Computed values

compound & case & theory & remark & quadrupole coupling eQVzz/h of ²⁷Al [MHz] & net spin on the atom (in its Voronoi cell) [electrons] \\
\hline
2H-AlN & Mg$_{\mathrm{Al}}$–Ti$_{\mathrm{Al}}$ complex, charge +1, spin 1/2, about Cs symmetry, nucleus: Al with 4 N at 1.87 to 1.91 Å, 1.91 Å from the atom with the most spin & r²SCAN on HSE06 geometries & - & 4.91 & -0.002 \\
theta-Al$_2$O$_3$ & V$_{\mathrm{O}}$–V$_{\mathrm{O}}$ complex, charge +1, spin 1/2, on the O site with 3 Al at a mean 1.83 Å and the O site with 3 Al at a mean 1.79 Å, about C1 symmetry, nucleus: Al with 5 O at 1.83 to 1.96 Å, 3.23 Å from the atom with the most spin & DD-PBE0 on HSE06 geometries & this charge is never the stable one & 7.62 & 0.054 \\